[PBEsol] rhombohedral manganese sulfide [R-3m]: maximum phonon frequency at Γ (simulation cell) = 294.1 cm-1, highest spin magnetic moment among all atomic sites = 4.040 Bohr magnetons; vs experiment: MnS (α, Fm-3m): ordered moment 5 μB (for Mn, low temperature, neutron diffraction)
[MACE-MPA-0 (machine-learned potential)] InAg3O2 [Cmme]: maximum phonon frequency at Γ (simulation cell) = 476.1 cm-1
[PBE] orthorhombic AuCuO [Cmme]: maximum phonon frequency at Γ (simulation cell) = 625.9 cm-1
[MACE-MPA-0 (machine-learned potential)] orthorhombic FeNbS4 [Cmmm]: maximum phonon frequency at Γ (simulation cell) = 350.6 cm-1